Formula; Case; Method; Remark; Mean Born effective charge of O along a [e]; Mean Born effective charge of O along b [e]; Mean Born effective charge of O along c [e]
(Nd, Al) co-substituted perovskite CaTiO3 (2 Nd on Ca sites and 2 Al on Ti sites per 8 formula units); 1 SQS cell, unstressed, sp. gr. Pm, apc ≤ bpc ≤ cpc; PBEsol on r²SCAN+rVV10 geometries; not checked against measurements; -2.89; -2.85; -2.87
anatase TiO2 with 4 P_Ti + 1 Ti vacancy per 16 f.u.; most stable configuration found, fully relaxed cell, P1 symmetry, ideal anatase axes with a ≤ b; PBEsol on r²SCAN+rVV10 geometries; not checked against measurements; -2.61; -2.29; -2.18
perovskite BaTiO3 with 4 Na for Ba and 4 Ta for Ti in 8 formula units; one quasi-random cell, stress-free, space group Cc, pseudocubic axes a ≤ b ≤ c; PBEsol on r²SCAN+rVV10 geometries; not checked against measurements; -3.12; -3.04; -3.04
B1 MgO with 2 of its Mg atoms replaced by B and 1 Mg site left vacant, in 16 formula units; lowest arrangement found, stress-free, space group Fmm2, pseudocubic axes a ≤ b ≤ c; PBEsol on r²SCAN+rVV10 geometries; not checked against measurements; -1.88; -1.88; -1.87